Computed values

crystal; symmetry; system; lab value; functional; remark; ΔHf [eV per atom]
Ni₃Pd; P6₃/mmc; -; -; PET-OMat-S (machine-learned potential); -; 0.0
HfIr; P4/mmm; -; HfIr (phase not stated): formation enthalpy = -196.1 kJ/mol (crystal structure not reported); optB88-vdW; -; -1.0
Cu2PdAuSn2; I4mm; 1 + 1 superlattice; -; MACE-MPA-0 (machine-learned potential); -; -0.2
GeO₂Pt₂Sn; Pc; m/n superlattice, m = 1, n = 1; -; MACE-MPA-0 (machine-learned potential); -; -0.7
CuTa₅; P4/mmm; -; -; PET-OMAD-S (machine-learned potential); -; 0.1
Al₃CuSc₂; P3m1; -; -; revTPSS; doubtful: it includes the strain energy of another functional's geometry; -0.4
AsSe₃Sn; -; 2D sheet; -; PET-OMAD-S (machine-learned potential); doubtful: it includes the strain energy of another functional's geometry; -0.2
ordered Sn₀.₅Ge₀.₅Se₂; I4̄; m/n superlattice, m = 1, n = 1; -; r²SCAN; -; -0.4